At the r²SCAN+rVV10 level, MeNH2 adsorbed on bare Rh(111) (molecularly adsorbed at 1.01 per nm²) shows a shortest bond from adsorbate N to surface Rh of 2.13 Å, a largest change in C-N bond length on adsorption of 0.014 Å, a largest change in N-H bond length on adsorption of 0.005 Å and a largest change in C-H bond length on adsorption of -0.004 Å.